Computed values

| Formula | Space group | Theory | Result |
|---|---|---|---|
| Cs2AuF6 | I4/mmm | r²SCAN shifted to the HSE06 gap | calculated absorption onset relative to the band gap 0.03 eV; direct absorption onset at α = 10 μm⁻¹ 5.24 eV; absorption coefficient at 589 nm from direct transitions 0.00 per μm; ideal solar cell efficiency η (thickness L = 0.5 μm, direct absorption) 6.8 % |
| V5W(PO4)6 | P1 | r²SCAN+U | n-type DOS effective mass 17 mₑ; conduction band effective density of states Nc at 300 K 1.8e+21 cm⁻³; separation between the lowest conduction band and the next one of the same spin 0.00 eV; separation between Ec↑ and Ec↓ 0.17 eV; valence band DOS mass 18 mₑ; effective density of states in the valence band at 300 K 1.9e+21 cm⁻³ |
| Mg2IrAl3 | R-3m | r2SCAN | free-carrier plasma frequency 4.64 eV; √⟨v_F²⟩ 6.73 ×10⁵ m/s; figure of merit ρ0λ 16.8 ×10⁻¹⁶ Ω m²; lowest free-carrier plasma energy 4.51 eV; maximum plasma energy ħω_p 4.90 eV; ρλ product along the best axis 15.4 ×10⁻¹⁶ Ω m² |
| Hf2CoNi6 | C2/m | r2SCAN | number of 5d electrons per hafnium atom in filled states 3.2; band center ε_5d − EF of occupied Hf states -2.86 eV; number of 3d electrons per cobalt atom in filled states 7.8; band center ε_3d − EF of occupied Co states -2.46 eV; number of 3d electrons per nickel atom in filled states 8.8; band center ε_3d − EF of occupied Ni states -2.09 eV |